Computed values

According to HSE06 ΔSCF on r2SCAN+rVV10 geometries, a C atom (in C3H11HfO3Si; bonded to 3 H and Si; one of 3 alike) of the adsorbed product of the step Hf-O-H* + SiMe3(NMe2) → Hf-O-SiMe3* + HNMe2 (earlier: HfCl4 binds at O-H and loses Cl as HCl, then H2O replaces the grafted group's Cl with OH, releasing HCl (three times)) on α-cristobalite SiO2(101) with 4.9 single silanols per nm² (coverage 0.61 per nm²) (remark: not checked against measurements; the product may have lower forms) has a XPS chemical shift of C 1s with respect to C bonded to 3 H and one Si in gaseous (dimethylamino)trimethylsilane of -0.03 eV.